We ran r2SCAN with semicore states on an In atom (bonded to 5 O at 2.09 to 2.13 Å) in amorphous InGaZnO4 quenched at 270 K/ps (pristine, quenched model 7) (remark: such values missed their lab check, which had only other elements; a learned potential made the glass) and found that its ¹¹⁵In nuclear quadrupole coupling constant (C_Q) is 274 MHz.